Calculated properties

Crystal & Space group & System & Theory & Remark & Change in unrelaxed cleavage energy per Au atom with respect to the pristine crystal [eV] & Peak tensile stress in unrelaxed cleavage, approximated by the stress at PBEsol's peak-stress opening [GPa] & Relative shift of the maximum traction from the pure-crystal value, estimated at the opening of maximum traction in PBEsol [%] \\
\hline
Co & P6₃/mmc, #194 & cleavage fracture on a (0001) plane decorated with Au_Co substitutional defects, Au coverage 4.78 atoms nm⁻² or 1 per 4 primitive 1×1 cells, no net cell charge, cleavage through a 1.98 Å interlayer gap & r2SCAN+rVV10 on rescaled PBEsol geometries & not checked against measurements & -0.88 & 31.6 & -14.3 \\